First-principles data

According to LAK on r2SCAN geometries, a Ga atom (neighbours O at 1.80, 1.82 and 1.83 Å; H at 1.74 Å; nearest metal Ga at 3.05 Å; 1.74 Å from the defect) at an O vacancy holding one H (charge 0; as H on metal; the missing O was bonded to 3 Ga; nearest metals Ga at 1.9 Å, Ga at 1.9 Å, Ga at 2.0 Å, Ga at 3.3 Å and Ga at 3.3 Å) in amorphous indium gallium zinc oxide with an atomic ratio of In:Ga:Zn = 1:3:2 (remark: a learned potential made the glass; it may ionize in a larger cell; this form is never the stable one in HSE06) has an integrated s spin density within the atom's PAW sphere of 0.010 electrons, a p spin population ρp inside the atom's PAW sphere of 0.014 electrons and a net spin of d character in the atom's projector augmented-wave sphere of 0.004 electrons.